Computed values

rhombohedral Li2IrTlH6 (#148)
functional: r²SCAN+rVV10
density: 6.00 g/cc
cohesive energy per atom: 3.03 eV/atom

tetragonal samarium oxide bromide (#129)
functional: r²SCAN+rVV10
density: 6.66 g/cc
decomposition energy (negative if stable): -141 meV atom⁻¹
experimental value: density 6.616 g/cm³

rhombohedral SrPt2Ge (#166)
functional: r²SCAN
density: 10.37 g/cc
cohesive energy per atom: 5.03 eV/atom
N(E_F): 0.44 per eV per atom

tetragonal thorium oxide selenide (#129)
functional: r²SCAN+rVV10
density: 9.52 g/cc
decomposition energy (negative if stable): -109 meV atom⁻¹
cohesive energy per atom: 7.24 eV/atom
experimental value: density 9.49 g/cm³ (PbFCl type, X-ray density, X-ray diffraction)